beta-Ga2O3 in C2/m, Ag on Ga's site, charge -2, on the Ga site with 6 O at 1.94 to 2.07 Å, atom: O with 2 Ga at 1.78 Å and 1 Ag at 2.21 Å, 2.2 Å from the defect by HSE06 ΔSCF on r2SCAN geometries (remark: such values missed their lab check) => oxygen 1s core-electron binding energy minus its value at the same site in the defect-free lattice -1.64 eV, O 1s XPS chemical shift vs. the mean of all oxygen sites in the defect-free crystal -1.51 eV
m-zirconium(IV) oxide, Y dopant on a Zr site adjacent to a F dopant on an O site, charge +1, spin 1/2, on the O site with 3 Zr at a mean 2.09 Å, about C1 symmetry, nucleus: O with 3 Zr at 2.05 to 2.18 Å, 2.82 Å from the atom with the most spin by r2SCAN on HSE06 geometries (remark: in a test radical the isotropic part was over 25% off the all-electron value) => isotropic ¹⁷O HFCC -10.2 MHz, ¹⁷O dipolar hyperfine coupling T (A∥ = a_iso + 2T) -9.88 MHz